Calculated properties

At the HSE06 on r²SCAN geometries level, an O atom (bonded to 3 In and 1 Zn at 1.95 to 2.24 Å) in amorphous In-Ga-Zn-O (In:Ga:Zn = 2:1:1) (quenched structure 6, no defects) (remark: such values missed their lab check; a learned potential made the glass) shows a ¹⁷O NMR quadrupolar coupling parameter C_Q of -1.89 MHz.

According to r2SCAN meta-GGA, a defect pair of a substitutional F impurity at the O site and a vacancy on the O sublattice (FO–VO) in α-Al2O3 (charge state +1) has an atoms-in-molecules (AIM) charge of one aluminum atom 3.2 Å from the defect's center of 2.45 e, an O Bader charge averaged over 3 atoms located 3.5 Å from the center of the defect of -1.69 e, an atoms-in-molecules (AIM) charge of one oxygen atom 3.6 Å from the defect's center of -1.67 e and an atoms-in-molecules (AIM) charge of one oxygen atom 3.9 Å from the defect's center of -1.70 e.

According to HSE06 on r²SCAN geometries, interstitial Na in amorphous ZrO2 (charge state q = +1, electron chemical potential at midgap, average over the cells' most stable sites) (remark: not checked against measurements; a learned potential made the glass) has a formation energy with μ_Na set to the energy of an isolated Na atom of -3.35 eV.

At the r2SCAN meta-GGA level, a Ga atom (neighbours O at 1.86, 1.93, 1.96 and 2.04 Å; nearest metal Zn at 2.90 Å; 1.7 Å from the defect) at an O vacancy (charge +1; the missing O was bonded to 3 In and 1 Ga; nearest metals Ga at 1.7 Å, In at 2.2 Å, In at 2.5 Å, In at 2.9 Å and In at 3.4 Å) in amorphous In-Ga-Zn oxide (In:Ga:Zn = 3:1:1) (remark: not checked against measurements; a learned potential made the glass; this method's Ga and In couplings were 30 to 70% too small in two measured radicals; the isotropic part lacks core polarization; this form is never the stable one in HSE06) shows an isotropic ⁶⁹Ga hyperfine interaction A_iso of 768 MHz, a ⁶⁹Ga principal hyperfine coupling (smallest in magnitude) of 729 MHz, an intermediate-magnitude principal value of the ⁶⁹Ga hyperfine tensor of 730 MHz and a ⁶⁹Ga hyperfine tensor eigenvalue of greatest magnitude of 844 MHz.

According to r²SCAN with semicore states, an O atom (bonded to 3 Ga at 1.81 to 1.95 Å) in amorphous Ga-Zn oxide (Ga:Zn = 5:1) (defect-free, quenched sample 2) (remark: such values missed their lab check; a learned potential made the glass) has a ¹⁷O NMR quadrupolar coupling parameter C_Q of 4.10 MHz.

At the r²SCAN+rVV10 level, tetragonal (P42/nmc) Hf0.5Zr0.5O2 with Al on 12.5% of the cation sites and compensating vacancies on 3.12% of the O sites (clamped to the polar phase's (111) plane at +2% biaxial strain, in its own lowest orientation, one quasi-random Hf14Zr14Al4O62 cell) (remark: not checked against measurements; the tetragonal cell is distorted, and is tetragonal only on average) shows a shortest axis of the pseudocubic unit cell of 5.059 Å, an intermediate-length cell edge in the pseudocubic setting of 5.082 Å and a longest pseudocubic lattice parameter of 5.212 Å.

According to r²SCAN+rVV10, an inhibitor layer of bis(dimethylamino)dimethylsilane (bound by SiMe2(NMe2)2 + H* → SiC4H12N* + C2H7N) on disordered RuO2 on Ru(0001) with an OH density of 3.8 nm⁻² (ruthenium native-oxide model) (lateral cell area 1.57 nm², 0.6 molecules per square nanometre) (remark: one patch of a glass that a learned potential made) has an average Si-O distance in the surface bonds of 1.65 Å, an average N-Ru distance in the surface bonds of 2.14 Å, an average total Bader charge of the largest chemisorbed fragment of a molecule of 1.15 e and a supercell dipole moment change from the uninhibited surface, positive when the positive end points to the vacuum of 0.73 e Å.

At the ωB97M-V//ωB97X-D3(BJ) level, the gas-phase dissociative ionization e⁻ + Si(nBu)F2 → SiF2 + nBu⁺ (rearranged) + 2 e⁻ (remark: not checked against measurements) shows a thermodynamic threshold (T = 0 K) of 8.43 eV.

At the r²SCAN+rVV10 level, one Pt atom on free-standing monolayer 1H-MoS2 with one S vacancy in the upper face (at the transition state for passing through) shows an atom height above the monolayer mid-plane of -0.19 Å, a QTAIM charge of Pt of -0.40 e, a Hirshfeld spin population of Pt, N↑ − N↓ of 0.32 μB, a total magnetic moment of 2 μB, a r_min(Pt–S) of 2.28 Å and a r_min(Pt–Mo) of 2.44 Å.

According to rev-vdW-DF2, AlH(CH3)2Cl(ads) → Al(CH3)2Cl(ads) + H(ads) on NiAl(110) with mixed Al/Ni termination (remark: this method puts whole depositions too far uphill) has a ΔrE for separately adsorbed species of -0.70 eV.

At the rev-vdW-DF2 level, the reaction Al(N(CH3)2)2(Me-amd)* → Al(N(CH3)2)2* + Me-amd* on Al-terminated θ-CuAl2(001) (Me-amd: N,N'-dimethylacetamidinate) shows a stretched Al-N bond length in the TS geometry (bond breaking) of 2.91 Å, an absolute value of the transition-state imaginary frequency, frozen slab of 68 cm^-1, a net QTAIM charge on the adsorbate in the transition state of -1.61 e and a ZPE correction to Ea,fwd of 0.01 eV.

At the LAK on r²SCAN geometries level, an In atom (bonded to 5 O; to 4 O without the defect; 2.70 Å from the defect) at interstitial H (charge +1; as a hydroxyl; nearest metals Zn at 2.3 Å, Zn at 2.5 Å, In at 2.7 Å, Zn at 2.7 Å and In at 2.9 Å) in amorphous In-Zn oxide (In:Zn = 1:1) (remark: such values missed their lab check, which had only other elements; a learned potential made the glass; includes a lasting rearrangement of the glass; the sign means little, as η is near 1) shows a ¹¹⁵In quadrupolar coupling constant C_Q of -125 MHz.

At the HSE06 on r²SCAN+rVV10 geometries level, the rutile modification of TiO2 ((001)-oriented film under 0% biaxial strain, space group P42/mnm) (remark: not checked against measurements) shows a calculated bandgap of 3.4 eV.

At the HSE06 hybrid DFT level, the C interstitial (C_{i}) in monoclinic Ga2O3 (global-minimum configuration found for each charge state) (remark: not checked against measurements) shows a lowest principal value of the force dipole tensor at defect charge q = +2, Fermi level at the top of the valence band (positive when it dilates the crystal) of 3.7 eV, a second-largest principal value of the elastic dipole tensor Pij at q = +2 with the Fermi level at the valence band edge (positive sign for expansion) of 12.8 eV and a maximum principal elastic dipole, charge +2, EF − E_VBM = 0 (positive for expansion) of 28.5 eV.

According to optB88-vdW//r²SCAN+rVV10, the reaction SiH(NMe2)3 → SiH(NMe2)2* + NMe2* (SiH(NMe2)3 = tris(dimethylamino)silane) at a full inhibitor layer of (dimethylamino)trimethylsilane (bound by SiMe3(NMe2) → SiC5H14N* + ½ H2; 2.0 per nm²) on clean tungsten (110) surface (surface cell area 1.48 nm²) (remark: not checked against measurements; other bonds change too; the inhibitors move aside, over an unknown barrier) has a reaction energy from the separated reactants to the adsorbed products of 0.68 eV.

According to r2SCAN meta-GGA, an O atom (bonded to 4 In; 3.75 Å from the defect) at an O vacancy holding two H (charge 0; as two H on metals; the missing O was bonded to 1 In and 2 Ga; nearest metals Ga at 1.8 Å, In at 2.2 Å, Ga at 2.5 Å, Ga at 2.9 Å and Ga at 3.5 Å) in amorphous In-Ga oxide (In:Ga = 3:1) (remark: such values missed their lab check; a learned potential made the glass) has a ¹⁷O NMR quadrupolar coupling parameter C_Q of 3.69 MHz and an EFG asymmetry parameter η of 0.16.

At the DD-r²SCAN level, a substitutional Hf impurity at the Si site (HfSi) in beta-Si3N4 (spin state with total moment 1 μB for defect charge -1 and 0 μB for defect charge -2) shows a mass-weighted structural difference ΔQ = (Σ mi ΔR_i²)^½ between charge states -1 and -2 of 2.19 amu^½ Å and a maximum atomic displacement between charge states -1 and -2 of 0.22 Å.

According to r2SCAN meta-GGA, an H atom (neighbours Zn at 1.70 Å (which has 3 O), Zn at 1.79 Å (4 O); nearest O at 2.73 and 2.92 Å) at an O vacancy holding one H (charge +1; as H on metal; the missing O was bonded to 4 Zn; nearest metals Zn at 1.9 Å, Zn at 2.1 Å, Zn at 2.4 Å, Zn at 2.8 Å and Zn at 2.9 Å) in amorphous In-Ga-Zn-O (In:Ga:Zn = 1:1:4) (remark: such values missed their lab check, which had only other elements; a learned potential made the glass) has a C_Q (e²qQ/h) of ²H of 0.038 MHz and an EFG asymmetry parameter η of 0.81.

According to CCSD(T)//ωB97X-D3(BJ), cleavage of the Ni(PH3)–CO bond in gas-phase Ni(CO)(PH3) (remark: not checked against measurements; some of this molecule's thresholds have a large triples correction) has an energy required to break the bond at T = 0 K of 2.25 eV.

At the optB86b-vdW level, a 4-layer stack of WS2 in AbA BaB AcA CaC stacking (sites lettered from the bottom, anions in capitals) (remark: not checked against measurements) shows a calculated bandgap of 1.1 eV.

At the harmonic transition-state theory on optB88-vdW//rev-vdW-DF2 level, the dissociation of SiH3N(C(CH3)(NCH(CH3)2))(CH(CH3)2)* into iPr-amd* and SiH3* on Ni-terminated δ-Ni2Si(100) (b < a < c setting) (iPr-amd: N,N'-diisopropylacetamidinate) (remark: the same calculation in rev-vdW-DF2 missed its lab check on barriers; it probably has a faster way to split) shows a log10 kf(200 °C) in s⁻¹ of 1.0, a log10 kf(300 °C) in s⁻¹ of 3.0, a log10 kf(400 °C) in s⁻¹ of 4.4, a log10 of the site-normalized backward rate constant in s⁻¹ at unit coverages, 300 °C of -1.4 and a log10 γ at 300 °C, γ = reaction probability per gas-surface collision of 0.0.

At the PBEsol on HSE06 geometries level, the Ge self-interstitial (Ge_{i}) in zinc-blende SiGe (an ordered alloy, charge +1, spin 1/2, about Cs symmetry, nucleus: Si with 4 Ge at 2.42 to 2.44 Å, 2.84 Å from the atom with the most spin) (remark: this charge is never the stable one; the isotropic part lacks core polarization) shows an A_iso(²⁹Si) of -59.9 MHz and a ²⁹Si anisotropic hyperfine parameter b (with A∥ = a + 2b) of 0.13 MHz.

At the DD-PBE0 level, a single F-for-O substitution in a low-density model of amorphous InGaZnO4 at 5.53 g/cm³ (fourfold O site in the pristine host, with Ga at 1.87 Å and In at 2.11, 2.24 and 2.42 Å) (remark: a learned potential made the glass; not checked against measurements; one site in one model; includes a lasting rearrangement of the glass) shows a reaction energy ΔE for V_O (charge 0) + ½F2 → filled site (charge +1) with EF at the conduction band minimum (negative if favourable) of -3.97 eV and a reaction energy ΔE for V_O (charge +2) + ½F2 → filled site (charge +1) with EF at the conduction band minimum (negative if favourable) of -5.05 eV.

According to ωB97M-V//ωB97X-D3(BJ), gaseous GaMe(NH2) (name: amido(methyl)gallium) has a change in cation energy upon geometry optimization from the neutral structure of -1.26 eV and an energy change of the anion on relaxation from the neutral geometry of -0.39 eV.